First-principles data

Within ωB97M-V//PBE0-D3(BJ), the gas-phase reaction SiF4(CO) → SiF4 + CO (remark: not checked against measurements; a ligand is only loosely held) is found to have a bond dissociation enthalpy at 298 K of 3.5 kJ/mol, a Gibbs energy of reaction at 298 K and 1 bar of -25 kJ/mol, a Gibbs energy of reaction at 500 K and 1 bar of -48 kJ/mol and a Gibbs energy of reaction at 700 K and 1 bar of -71 kJ/mol.

Within ωB97M(2)//PBE0-D3(BJ), the gas-phase reaction WF4Cl2 → WF4Cl + Cl is found to have a bond dissociation enthalpy at 298 K of 285.4 kJ/mol.

the gas-phase reaction TaI4 → TaI3 + I was studied in r²SCAN-D4//PBE0-D3(BJ), where its bond dissociation enthalpy at 298 K equals 300.9 kJ/mol.

Within ωB97M(2)//PBE0-D3(BJ), the gas-phase reaction MgCp(tBu) → MgCp + tBu (remark: not checked against measurements) is found to have a bond dissociation enthalpy at 298 K of 204.1 kJ/mol.

the gas-phase reaction PCl2(OtBu) → PCl2 + OtBu was studied in ωB97M-V//PBE0-D3(BJ) (remark: not checked against measurements), where its bond dissociation enthalpy at 298 K equals 361.5 kJ/mol, its Gibbs energy of reaction at 298 K and 1 bar equals 306 kJ/mol, its Gibbs energy of reaction at 500 K and 1 bar equals 266 kJ/mol and its Gibbs energy of reaction at 700 K and 1 bar equals 228 kJ/mol.

Within PBE0-D3(BJ), the gas-phase reaction PMe2(OH) → PMe2 + OH (remark: not checked against measurements) is found to have a bond dissociation enthalpy at 298 K of 388.7 kJ/mol and a reaction entropy at 298 K and 1 bar of 157 J/(mol K).

the gas-phase reaction As(iPr)Cl2 → AsCl2 + iPr was studied in ωB97M-V//PBE0-D3(BJ), where its bond dissociation enthalpy at 298 K equals 244.6 kJ/mol, its Gibbs energy of reaction at 298 K and 1 bar equals 188 kJ/mol, its Gibbs energy of reaction at 500 K and 1 bar equals 149 kJ/mol and its Gibbs energy of reaction at 700 K and 1 bar equals 110 kJ/mol.

the gas-phase reaction AlH3(NEtMe2) → AlH2(NEtMe2) + H was studied in ωB97M(2)//PBE0-D3(BJ) (remark: not checked against measurements), where its bond dissociation enthalpy at 298 K equals 372.6 kJ/mol.

the gas-phase reaction Fe(CO)4(NH3) → Fe(CO)4 + NH3 was studied in PBE0-D3(BJ) (remark: this method missed its lab check; a ground state's spin is unsure), where its bond dissociation enthalpy at 298 K equals 92.4 kJ/mol and its reaction entropy at 298 K and 1 bar equals 172 J/(mol K).

Within ωB97M-V//PBE0-D3(BJ), the gas-phase reaction CuCl(C2H4) → CuCl + C2H4 (remark: this method missed its lab check; unsure, as CCSD(T) disagrees) is found to have a bond dissociation enthalpy at 298 K of 150.4 kJ/mol, a Gibbs energy of reaction at 298 K and 1 bar of 108 kJ/mol, a Gibbs energy of reaction at 500 K and 1 bar of 79 kJ/mol and a Gibbs energy of reaction at 700 K and 1 bar of 51 kJ/mol.

the gas-phase reaction In(acnac)3 → In(acnac)2 + acnac (acnac: 4-methylamino-3-penten-2-onato) was studied in r²SCAN-D4//PBE0-D3(BJ) (remark: not checked against measurements), where its bond dissociation enthalpy at 298 K equals 343.6 kJ/mol.

Within ωB97M(2)//PBE0-D3(BJ), the gas-phase reaction Mn(CF3)(CO)5 → Mn(CO)5 + CF3 is found to have a bond dissociation enthalpy at 298 K of 251.1 kJ/mol.

Within PBE0-D3(BJ), the gas-phase reaction Cu(NEtMe) → Cu + NEtMe (remark: not checked against measurements) is found to have a bond dissociation enthalpy at 298 K of 173.1 kJ/mol and a reaction entropy at 298 K and 1 bar of 130 J/(mol K).

Within CCSD(T)//PBE0-D3(BJ), the gas-phase reaction CoCp(CO)(PEt3) → CoCp(CO) + PEt3 (remark: a large T1 diagnostic) is found to have a bond dissociation enthalpy at 298 K of 198.9 kJ/mol.

Within PBE0-D3(BJ), the gas-phase reaction FeCpEt(CO)2 → FeEt(CO)2 + Cp (remark: not checked against measurements) is found to have a bond dissociation enthalpy at 298 K of 297.7 kJ/mol and a reaction entropy at 298 K and 1 bar of 213 J/(mol K).

Within ωB97M(2)//PBE0-D3(BJ), the gas-phase reaction SiH3(OSiH3) → SiH2(OSiH3) + H is found to have a bond dissociation enthalpy at 298 K of 390.7 kJ/mol.

the gas-phase reaction NbCl4(OEt) → NbCl4 + OEt was studied in PBE0-D3(BJ) (remark: not checked against measurements), where its bond dissociation enthalpy at 298 K equals 306.0 kJ/mol and its reaction entropy at 298 K and 1 bar equals 188 J/(mol K).

Within ωB97M(2)//PBE0-D3(BJ), the gas-phase reaction CoH(CO)4 → Co(CO)4 + H (remark: not checked against measurements; far from the other functionals) is found to have a bond dissociation enthalpy at 298 K of 312.1 kJ/mol.

the gas-phase reaction AlMe2(NMe2) → AlMe(NMe2) + Me was studied in CCSD(T)//PBE0-D3(BJ) (remark: not checked against measurements), where its bond dissociation enthalpy at 298 K equals 347.3 kJ/mol.

Within r²SCAN-D4//PBE0-D3(BJ), the gas-phase reaction BH2Et → BHEt + H (remark: not checked against measurements) is found to have a bond dissociation enthalpy at 298 K of 414.6 kJ/mol.

Within PBE0-D3(BJ), the gas-phase reaction SiHMe3 → SiHMe2 + Me is found to have a bond dissociation enthalpy at 298 K of 368.9 kJ/mol and a reaction entropy at 298 K and 1 bar of 171 J/(mol K).

the gas-phase reaction InMe2Cl → InMe2 + Cl was studied in ωB97M(2)//PBE0-D3(BJ) (remark: not checked against measurements), where its bond dissociation enthalpy at 298 K equals 422.6 kJ/mol.

Within ωB97M(2)//PBE0-D3(BJ), the gas-phase reaction Fe(mmp)3 → Fe(mmp)2 + mmp (mmp: 1-methoxy-2-methyl-2-propoxo) (remark: not checked against measurements) is found to have a bond dissociation enthalpy at 298 K of 267.9 kJ/mol.

the gas-phase reaction V(NH2)4 → V(NH2)3 + NH2 was studied in r²SCAN-D4//PBE0-D3(BJ) (remark: not checked against measurements), where its bond dissociation enthalpy at 298 K equals 333.9 kJ/mol.